First-principles data

We ran r2SCAN meta-GGA on orthorhombic Nb<sub>2</sub>CsO<sub>4</sub> in #59 and found that its V/N is 16.1 A^3/atom.

We ran r2SCAN meta-GGA on ZnScGaO4 in P2/m and found that its area-averaged γ of the equilibrium crystal shape (ECS) is 0.67 J m⁻², its largest {hkl} Wulff area fraction is 59 %, its flatness of the minimum-surface-energy crystal shape is 2.65, its elongation of the equilibrium crystal shape is 1.03, its equilibrium morphology sphericity is 0.73 and its ΔE<sub>f</sub> (5 nm particle) is -2.510 eV atom⁻¹.

We ran r2SCAN meta-GGA on Ti4GeSi7 in P-1 and found that its net magnetic moment μ is 0.00 μ_B/atom.

When monoclinic MoPtO<sub>4</sub> in #15 is calculated with HSE06 hybrid DFT, the calculated bandgap is 2.69 eV.

We ran HSE06 hybrid DFT on monoclinic TiSO<sub>6</sub>H<sub>2</sub> in #14 and found that its calculated bandgap is 5.15 eV.

When tetragonal Bi<sub>2</sub>LaO<sub>4</sub>I in #123 is calculated with r2SCAN meta-GGA, the net magnetic moment μ is 0.00 μ_B/atom.

We ran DFT-LDA on Ag8ReSb7Te16 in R-3m and found that its V/N is 25.6 A^3/atom.

When orthorhombic AgCO<sub>3</sub> in #63 is calculated with r2SCAN meta-GGA, the V/N is 13.7 A^3/atom.

When the neutral Va<sub>O</sub> defect in monoclinic V<sub>8</sub>Ag<sub>7</sub>O<sub>24</sub> in #3 is calculated with r2SCAN meta-GGA, the vacancy-induced change in total magnetic moment is -1.55 μB.

We ran the study of a defect (r²SCAN, against HSE06's band edges) on interstitial H in Li2Sn2Te3 in R-3m and found that its defect formation enthalpy at mid-gap E<sub>F</sub> under the growth conditions most favourable to the defect is 1.73 eV.

We ran r2SCAN meta-GGA on cubic Pd<sub>4</sub>Sc<sub>3</sub>Ge in #229 and found that its ΔH<sub>f</sub> is -0.73 eV atom⁻¹.

We ran r2SCAN meta-GGA on YGeNbO6 in P21/c and found that its modulus of rigidity is 72 GPa and its Young's modulus is 186 GPa.

We ran HSE06 hybrid DFT on monoclinic AlCaGeN<sub>3</sub> in #4 and found that its calculated bandgap is 4.63 eV.

We ran r2SCAN meta-GGA on a (013)-oriented surface of orthorhombic CuBaNaSe<sub>2</sub> in #70 and found that its ionization potential is 3.80 eV.

We ran G0W0 from r²SCAN, before the exciton on brannerite-type magnesium metavanadate in #12 and found that its calculated G₀W₀ quasiparticle gap (excitonic effects neglected) is 4.53 eV.

When monoclinic AgLi<sub>2</sub>I<sub>3</sub> in #12 is calculated with HSE06 hybrid DFT, the calculated direct gap E<sub>g</sub>^dir is 3.61 eV.

We ran r2SCAN meta-GGA on a (0001)-oriented surface of V<sub>3</sub>Ba<sub>5</sub>O<sub>12</sub>F apatite and found that its ionization potential is 5.57 eV.

When a (010)-oriented surface of monoclinic In<sub>2</sub>BaO<sub>4</sub> in #14 is calculated with r2SCAN meta-GGA, the surface energy γ is 1.09 J m⁻².

When GdTiTaO6 in P212121 is calculated with r2SCAN meta-GGA (remark: the magnetic order is undecided), the net magnetic moment μ is 0.00 μ_B/atom.

When TbLu3Fe4Si8 in Pm is calculated with r2SCAN meta-GGA, the density is 7.49 g cm⁻³ and the N(E<sub>F</sub>) is 0.329 per eV per atom.

We ran r²SCAN with spin-orbit coupling on orthorhombic AcLuSe<sub>3</sub> in #62 and found that its VBM spin splitting (r2SCAN) is 0.000 meV, its coefficient of the k-linear term in the valence-band-edge spin splitting calculated with r2SCAN is 0.00 eV Å, its r2SCAN Rashba fraction of the VBM spin texture is 0.00 %, its spin splitting at the bottom of the conduction band with the r2SCAN meta-GGA is 0.000 meV and its r2SCAN k-linear spin-splitting coefficient at the CBM is 0.00 eV Å.

We ran r2SCAN meta-GGA on beta-NbPd3 in Pmmn and found that its modulus of rigidity is 85 GPa and its Young's modulus is 224 GPa.

When SrAg2V4O12 in P4/nbm is calculated with r2SCAN meta-GGA, the ΔH<sub>f</sub> is -2.33 eV atom⁻¹.

When tetragonal Cd<sub>2</sub>Os<sub>2</sub>Ti<sub>3</sub> in #139 is calculated with r2SCAN meta-GGA (remark: the magnetic order is undecided), the net magnetic moment μ is 0.00 μ_B/atom.

When V3F14 in P21/c is calculated with r²SCAN+rVV10, the density is 3.02 g cm⁻³, the energy relative to competing phases is 7 meV/atom and the cohesive energy E<sub>c</sub> is 4.60 eV atom⁻¹.

When the H<sub>i</sub> defect in cubic Al<sub>8</sub>GaAu<sub>3</sub> in #221 is calculated with r2SCAN meta-GGA, the ΔV on adding one H atom is 8.1 Å3 and the H-induced change in net cell magnetic moment (one atom added) is 0.00 μB.

When tetragonal PbTa<sub>4</sub> in #129 is calculated with r2SCAN meta-GGA, the net magnetic moment μ is 0.00 μ_B/atom.

When cubic Mg<sub>17</sub>Si<sub>12</sub> in #217 is calculated with r2SCAN meta-GGA, the density is 2.35 g cm⁻³, the energy relative to competing phases is 322 meV/atom, the cohesive energy E<sub>c</sub> is 2.79 eV atom⁻¹ and the N(E<sub>F</sub>) is 0.38 per eV per atom.

We ran r²SCAN+rVV10 on tetragonal Pb<sub>2</sub>SF<sub>2</sub> in #139 and found that its calculated direct gap E<sub>g</sub>^dir is 1.32 eV.

When monoclinic Mo<sub>7</sub>V<sub>2</sub>Cu<sub>2</sub>S<sub>18</sub> in #12 is calculated with r2SCAN meta-GGA, the calculated bandgap is 0.80 eV.

When hexagonal Ru<sub>3</sub>V in #194 is calculated with r2SCAN meta-GGA, the bulk elastic modulus is 293 GPa.

We ran r²SCAN+rVV10 on triclinic Bi<sub>3</sub>B<sub>4</sub>Br<sub>5</sub> in #1 and found that its net magnetic moment μ is 0.00 μ_B/atom.